{"formula": "orthorhombic Rb2As3", "sg": "Fmmm, no. 69", "xc": "r²SCAN", "cell length a [angstrom]": 9.210, "unit-cell edge length b [angstrom]": 10.15, "lattice parameter c [angstrom]": 15.32}
{"formula": "trigonal SiSb4Te7", "sg": "P-3m1, no. 164", "xc": "r2SCAN+rVV10", "cell length a [angstrom]": 4.246, "lattice parameter c [angstrom]": 24.14}
{"formula": "trigonal Ba3NiGe2O8", "sg": "P-3m1, no. 164", "case": "Ga incorporated on the Ge sublattice, 1 in 4", "xc": "r²SCAN", "cell length a [angstrom]": 5.696, "lattice parameter c [angstrom]": 7.375, "⟨d_NN⟩ (dopant site, 4-fold coordination) [angstrom]": 1.839, "relative change in volume per atom [%]": -0.187}
{"formula": "rhombohedral TiW", "sg": "R3, no. 146", "xc": "r²SCAN", "cell length a [angstrom]": 7.165, "lattice parameter c [angstrom]": 8.778}